Calculated properties

| Compound | Case | Theory | Remark | Result |
|---|---|---|---|---|
| O-vacancy defect in a-In-Ga-Zn-O of metal composition In:Ga:Zn = 1:2:1 (atomic) | 171-atom sample no. 4, Fermi level at the conduction band minimum, against ½O2 | r2SCAN meta-GGA | a learned potential made the glass; not checked against measurements | ΔE_f of the most stable configuration among the sites, q = +2 1.82 eV; ΔE_f of the most stable configuration among the sites, q = 0 2.74 eV |
| an O vacancy in amorphous In-Ga-Zn oxide (In:Ga:Zn = 2:1:3) | 162-atom sample no. 3, Fermi level at the conduction band minimum, against ½O2 | HISS | a learned potential made the glass; not checked against measurements | ΔE_f of the most stable configuration among the sites, q = 0 3.18 eV |
| interstitial hydrogen in amorphous indium gallium oxide (In:Ga = 1:5) | 180-atom sample no. 2, Fermi level at the conduction band minimum, against ½H2 | DD-PBE0 | a learned potential made the glass; not checked against measurements; includes a lasting rearrangement of the glass | minimum formation energy across sites in the -1 charge state (O–H configuration with two electrons trapped nearby) -0.71 eV |
| H interstitial in 1:3:6 (In:Ga:Zn) amorphous In-Ga-Zn oxide | 154-atom sample no. 6, Fermi level at the conduction band minimum, against ½H2 | r2SCAN meta-GGA | a learned potential made the glass; not checked against measurements | ΔE_f of the most stable configuration among the sites, q = +1 -0.80 eV; formation energy at the energetically preferred site for net charge -1, taking only the hydride form for the -1 state 0.74 eV; minimum formation energy across sites in the -1 charge state (O–H configuration with two electrons trapped nearby) 0.22 eV |
| H interstitial in 10:1:1 (In:Ga:Zn) amorphous In-Ga-Zn oxide | 177-atom sample no. 7, Fermi level at the conduction band minimum, against ½H2 | HSE06 (relaxed in HSE06) | a learned potential made the glass; not checked against measurements | formation energy at the energetically preferred site for net charge -1, taking only the hydride form for the -1 state 0.49 eV |
| interstitial hydrogen in amorphous gallium zinc oxide (Ga:Zn = 2:1) | 168-atom sample no. 4, Fermi level at the conduction band minimum, against ½H2 | DD-PBE0 | a learned potential made the glass; not checked against measurements | ΔE_f of the most stable configuration among the sites, q = +1 0.05 eV; formation energy at the energetically preferred site for net charge -1, taking only the hydride form for the -1 state -0.47 eV |
| H interstitial in 1:3:2 (In:Ga:Zn) amorphous In-Ga-Zn oxide | 168-atom sample no. 7, Fermi level at the conduction band minimum, against ½H2 | r2SCAN meta-GGA | a learned potential made the glass; not checked against measurements | ΔE_f of the most stable configuration among the sites, q = +1 -0.74 eV; formation energy at the energetically preferred site for net charge -1, taking only the hydride form for the -1 state 0.54 eV; minimum formation energy across sites in the -1 charge state (O–H configuration with two electrons trapped nearby) 0.07 eV |
| missing oxygen atom in amorphous In-Ga oxide with an In-to-Ga atomic ratio of 2:1 | 180-atom sample no. 1, Fermi level at the conduction band minimum, against ½O2 | HSE06 (relaxed in HSE06) | a learned potential made the glass; not checked against measurements | ΔE_f of the most stable configuration among the sites, q = +2 1.70 eV; ΔE_f of the most stable configuration among the sites, q = 0 2.49 eV |
| missing oxygen atom in amorphous Ga-Zn oxide with an Ga-to-Zn atomic ratio of 1:1 | 162-atom sample no. 6, Fermi level at the conduction band minimum, against ½O2 | DD-PBE0 | a learned potential made the glass; not checked against measurements | ΔE_f of the most stable configuration among the sites, q = +2 4.62 eV; ΔE_f of the most stable configuration among the sites, q = 0 2.90 eV |
| H interstitial in 3:1:2 (In:Ga:Zn) amorphous In-Ga-Zn oxide | 168-atom sample no. 3, Fermi level at the conduction band minimum, against ½H2 | r2SCAN meta-GGA | a learned potential made the glass; not checked against measurements | ΔE_f of the most stable configuration among the sites, q = +1 -1.36 eV; formation energy at the energetically preferred site for net charge -1, taking only the hydride form for the -1 state 0.87 eV |
| interstitial H in amorphous In-Ga-Zn oxide (In:Ga:Zn = 2:1:1) | 171-atom sample no. 5, Fermi level at the conduction band minimum, against ½H2 | HISS | a learned potential made the glass; not checked against measurements | ΔE_f of the most stable configuration among the sites, q = +1 -1.15 eV; formation energy at the energetically preferred site for net charge -1, taking only the hydride form for the -1 state 0.69 eV |
| an O vacancy in amorphous In-Zn oxide (In:Zn = 2:1) | 168-atom sample no. 5, Fermi level at the conduction band minimum, against ½O2 | HSE06 (relaxed in HSE06) | a learned potential made the glass; not checked against measurements | ΔE_f of the most stable configuration among the sites, q = 0 2.28 eV |
| interstitial hydrogen in amorphous indium zinc oxide (In:Zn = 1:1) | 162-atom sample no. 2, Fermi level at the conduction band minimum, against ½H2 | r2SCAN meta-GGA | a learned potential made the glass; not checked against measurements | ΔE_f of the most stable configuration among the sites, q = +1 -1.46 eV; formation energy at the energetically preferred site for net charge -1, taking only the hydride form for the -1 state 1.01 eV |
| an O vacancy in amorphous In-Ga-Zn oxide (In:Ga:Zn = 5:1:3) | 168-atom sample no. 4, Fermi level at the conduction band minimum, against ½O2 | HSE06 (relaxed in HSE06) | a learned potential made the glass; not checked against measurements; corrected for the glass's own relaxation | ΔE_f of the most stable configuration among the sites, q = +2 1.65 eV |
| a-InGaZnO4 with interstitial H | 168-atom sample no. 3, Fermi level at the conduction band minimum, against ½H2 | HSE06 (relaxed in HSE06) | a learned potential made the glass; not checked against measurements; includes a lasting rearrangement of the glass | minimum formation energy across sites in the -1 charge state (O–H configuration with two electrons trapped nearby) -0.36 eV |
| H interstitial in 1:4:1 (In:Ga:Zn) amorphous In-Ga-Zn oxide | 174-atom sample no. 6, Fermi level at the conduction band minimum, against ½H2 | r2SCAN meta-GGA | a learned potential made the glass; not checked against measurements; includes a lasting rearrangement of the glass | minimum formation energy across sites in the -1 charge state (O–H configuration with two electrons trapped nearby) -0.19 eV |
| missing oxygen atom in amorphous In-Ga oxide with an In-to-Ga atomic ratio of 1:1 | 180-atom sample no. 3, Fermi level at the conduction band minimum, against ½O2 | r2SCAN meta-GGA | a learned potential made the glass; not checked against measurements; corrected for the glass's own relaxation | ΔE_f of the most stable configuration among the sites, q = +2 1.61 eV |
| O-vacancy defect in a-In-Ga-Zn-O of metal composition In:Ga:Zn = 4:1:1 (atomic) | 174-atom sample no. 2, Fermi level at the conduction band minimum, against ½O2 | r2SCAN meta-GGA | a learned potential made the glass; not checked against measurements; corrected for the glass's own relaxation | ΔE_f of the most stable configuration among the sites, q = +2 1.50 eV |
| a-Ga2O3 containing one V_O | 180-atom sample no. 1, Fermi level at the conduction band minimum, against ½O2 | r2SCAN meta-GGA | a learned potential made the glass; not checked against measurements | ΔE_f of the most stable configuration among the sites, q = +2 3.42 eV; ΔE_f of the most stable configuration among the sites, q = 0 3.23 eV |
| interstitial H in amorphous In-Zn oxide (In:Zn = 1:3) | 153-atom sample no. 3, Fermi level at the conduction band minimum, against ½H2 | HSE06 hybrid DFT | a learned potential made the glass; not checked against measurements | ΔE_f of the most stable configuration among the sites, q = +1 -1.67 eV; formation energy at the energetically preferred site for net charge -1, taking only the hydride form for the -1 state 0.94 eV |
| interstitial hydrogen in amorphous gallium zinc oxide (Ga:Zn = 5:1) | 174-atom sample no. 4, Fermi level at the conduction band minimum, against ½H2 | HISS | a learned potential made the glass; not checked against measurements; includes a lasting rearrangement of the glass | minimum formation energy across sites in the -1 charge state (O–H configuration with two electrons trapped nearby) 0.17 eV |
| an O vacancy in amorphous In-Zn oxide (In:Zn = 1:5) | 150-atom sample no. 3, Fermi level at the conduction band minimum, against ½O2 | HSE06 hybrid DFT | a learned potential made the glass; not checked against measurements; corrected for the glass's own relaxation | ΔE_f of the most stable configuration among the sites, q = +2 1.89 eV |
| missing oxygen atom in amorphous In-Zn oxide with an In-to-Zn atomic ratio of 1:2 | 156-atom sample no. 7, Fermi level at the conduction band minimum, against ½O2 | DD-PBE0 | a learned potential made the glass; not checked against measurements; corrected for the glass's own relaxation | ΔE_f of the most stable configuration among the sites, q = +2 1.99 eV; ΔE_f of the most stable configuration among the sites, q = 0 2.71 eV |
| interstitial hydrogen in amorphous gallium zinc oxide (Ga:Zn = 1:2) | 156-atom sample no. 2, Fermi level at the conduction band minimum, against ½H2 | HISS | a learned potential made the glass; not checked against measurements | ΔE_f of the most stable configuration among the sites, q = +1 -0.77 eV; formation energy at the energetically preferred site for net charge -1, taking only the hydride form for the -1 state -0.01 eV |
| O-vacancy defect in a-In-Ga-Zn-O of metal composition In:Ga:Zn = 3:2:1 (atomic) | 174-atom sample no. 6, Fermi level at the conduction band minimum, against ½O2 | HSE06 hybrid DFT | a learned potential made the glass; not checked against measurements | ΔE_f of the most stable configuration among the sites, q = +2 1.88 eV; ΔE_f of the most stable configuration among the sites, q = 0 2.56 eV |
| O-vacancy defect in a-In-Ga-Zn-O of metal composition In:Ga:Zn = 2:1:2 (atomic) | 161-atom sample no. 7, Fermi level at the conduction band minimum, against ½O2 | DD-PBE0 | a learned potential made the glass; not checked against measurements; corrected for the glass's own relaxation | ΔE_f of the most stable configuration among the sites, q = +2 2.70 eV |
| O-vacancy defect in a-In-Ga-Zn-O of metal composition In:Ga:Zn = 4:2:3 (atomic) | 168-atom sample no. 5, Fermi level at the conduction band minimum, against ½O2 | DD-PBE0 | a learned potential made the glass; not checked against measurements | ΔE_f of the most stable configuration among the sites, q = +2 2.67 eV; ΔE_f of the most stable configuration among the sites, q = 0 2.51 eV |
| interstitial H in amorphous In-Ga-Zn oxide (In:Ga:Zn = 1:1:4) | 156-atom sample no. 1, Fermi level at the conduction band minimum, against ½H2 | r2SCAN meta-GGA | a learned potential made the glass; not checked against measurements; the trap may ionise in a larger cell | minimum formation energy across sites in the -1 charge state (O–H configuration with two electrons trapped nearby) 0.23 eV |
| O-vacancy defect in a-In-Ga-Zn-O of metal composition In:Ga:Zn = 1:1:2 (atomic) | 162-atom sample no. 6, Fermi level at the conduction band minimum, against ½O2 | HISS | a learned potential made the glass; not checked against measurements | ΔE_f of the most stable configuration among the sites, q = +2 3.77 eV; ΔE_f of the most stable configuration among the sites, q = 0 3.01 eV |
| H interstitial in 2:2:1 (In:Ga:Zn) amorphous In-Ga-Zn oxide | 168-atom sample no. 7, Fermi level at the conduction band minimum, against ½H2 | r2SCAN meta-GGA | a learned potential made the glass; not checked against measurements | ΔE_f of the most stable configuration among the sites, q = +1 -1.19 eV; formation energy at the energetically preferred site for net charge -1, taking only the hydride form for the -1 state 0.83 eV |